First-principles data

## PrPd5Al2 in I4/mmm, (101) surface
r2SCAN meta-GGA results
workfunction: 4.28 eV